La2CuSn3 [Fmmm] by r2SCAN → ε″ (interband, 0.5 eV) 21, ε″ (interband, 0.75 eV) 20, ε″ (interband, 1 eV) 27, ε″ (interband, 1.25 eV) 28, ε″ (interband, 1.5 eV) 32, ε″ (interband, 2 eV) 16